Calculated properties

| crystal | space group | case | observed | method | remark | electron effective mass [m_e] |
|---|---|---|---|---|---|---|
| Au₃HfNaTe₄ | P-43m | (001)-plane biaxial strain: +1.2% | - | DFT-PBEsol | - | 0.12 |
| Bi₂CsMg₄Sb | P4/mmm | - | - | DFT-r2SCAN | doubtful | 0.29 |
| C₈H₆CrSe₄ | P-1 | - | - | rVV10 | doubtful | 2.12 |
| fcc Ar | Fm-3m | under 1.5 GPa pressure | Ar (solid, Fm-3m) at ambient pressure: electron mass 0.45 m_e (from Wannier series of CH3I impurity, impurity exciton spectra) | vdW-DF3-opt2 | - | 0.50 |
| O₅TiW | C2/c | - | - | DFT-HSE06 | - | 0.66 |
| S | Pnnm | +3% biaxial strain parallel to (001), zero out-of-plane strain | - | r²SCAN+D3(BJ) | - | 1.03 |
| BiO₃Sc | Cc | +0.75% [001] uniaxial strain | - | DFT-PBEsol | - | 0.52 |
| ordered MgTiIrIn₀.₅Al₀.₅ | P-4m2 | (001)-plane biaxial strain: +1% | - | DFT-PBEsol | doubtful: two programs disagree under PBEsol | 0.98 |
| CdGeRb₂Se₄ | I-4 | +1.5% shear deformation between [100] and [001] | - | SOGGA11 | - | 0.71 |
| Al₂Ca₃S₅Se | R3 | - | - | DFT-r2SCAN | - | 0.42 |
| O₅SnW | C2 | - | - | MS2 | - | 1.29 |
| ordered Cs₀.₅Rb₀.₅CuS₀.₅Se₀.₅ | Amm2 | - | - | DFT-HSE06 | - | 0.42 |
| orthorhombic AlKO₂ | - | (001)-plane biaxial strain: -0.8% | - | DFT-PBEsol | - | 0.42 |
| Ga₂SeTe₂ | Imm2 | +1.5% [100] uniaxial strain | - | TASK | doubtful | 0.22 |
| KS₂Sc | P6₃/mmc | - | - | LMBJ | - | 0.98 |
| Cs2GeCl2At2 | I4/mmm | - | - | DFT-PBEsol | - | 0.26 |